Simulation summary

Calculations on tetragonal LiCuGa$_{2}$Se$_{4}$ (I$\bar{4}$2m) with TASK yield a calculated maximum gap around the Fermi energy of 1.379 eV and a calculated E$_{LUMO}$ − E$_{HOMO}$ of 1.379 eV.

With DD-r²SCANH, we obtain for a neutral lutetium vacancy (site 2 of 3) in monoclinic LaY$_{2}$Lu$_{3}$O$_{9}$ (Cm) (supercell size: 30 atoms) (remark: doubtful) a calculated maximum gap around the Fermi energy of 2.781 eV.

With HSE06 hybrid DFT, we obtain for orthorhombic Pb$_{3}$SnS$_{4}$ (Pmn2$_{1}$) a calculated maximum gap around the Fermi energy of 0.885 eV and a calculated E$_{LUMO}$ − E$_{HOMO}$ of 0.885 eV.

With HSE06 hybrid DFT, we obtain for sulfur replacing bromine in tetragonal BeCu$_{2}$Br$_{4}$ (I$\bar{4}$2m) (1 of 20 replaced) a calculated maximum gap around the Fermi energy of 2.581 eV, a calculated E$_{LUMO}$ − E$_{HOMO}$ of 0.988 eV, a cell spin magnetic moment of 1 μ_B and a largest local magnetic moment (spin contribution) of 0.272 μ_B.

Calculations on oxygen replacing nitrogen (site 1 of 3) in triclinic NaC$_{4}$N$_{3}$ (P$\bar{1}$) (1 of 18 replaced) with HSEsol yield a calculated maximum gap around the Fermi energy of 3.358 eV, a calculated E$_{LUMO}$ − E$_{HOMO}$ of 3.358 eV, a cell spin magnetic moment of 1 μ_B and a largest local magnetic moment (spin contribution) of 0.321 μ_B.

Calculations on 8H-SiC with DD-r²SCANH yield a calculated maximum gap around the Fermi energy of 3.066 eV and a calculated E$_{LUMO}$ − E$_{HOMO}$ of 3.066 eV. Experimentally, it has a band gap of 2.86 eV (8H, indirect, exciton gap).

With GFN1-xTB (tight binding), we obtain for B2PAs (Cm) (under +1.2% of biaxial strain in the (10-10) plane ({211} on the underlying cubic axes)) a calculated maximum gap around the Fermi energy of 1.495 eV and a calculated E$_{LUMO}$ − E$_{HOMO}$ of 1.495 eV.

Calculations on a neutral chlorine vacancy in tetragonal Rb$_{2}$CaCl$_{2}$I$_{2}$ (I4/mmm) (supercell size: 35 atoms) with DFT-LDA yield a calculated maximum gap around the Fermi energy of 2.795 eV and a calculated E$_{LUMO}$ − E$_{HOMO}$ of 0.352 eV.